First-principles data

Calculations on an oxygen–gallium defect pair (O_C–Ga_Si) in 4H-silicon carbide (4H polytype, charge 0, spin 1/2, on the hexagonal site of Si and the quasi-cubic site of C, about C1 symmetry, nucleus: Si with 4 C at 1.84 to 1.89 Å, 3.15 Å from the atom with the most spin) with HSE06 yield an integrated spin magnetization in the atom's Voronoi volume of 0.018 electrons, a PAW-sphere s spin population of the atom of 0.008 electrons, a p-orbital spin population in the atom's PAW sphere of 0.005 electrons and a d-orbital spin population in the atom's PAW sphere of 0.001 electrons. With HSE06, we obtain for niobium at the hafnium position in m-hafnium dioxide (charge 0, spin 1/2, about C1 symmetry, nucleus: Hf with 7 O at 2.05 to 2.25 Å, 3.45 Å from the atom with the most spin) an integrated spin magnetization in the atom's Voronoi volume of 0.004 electrons and a d-orbital spin population in the atom's PAW sphere of 0.003 electrons.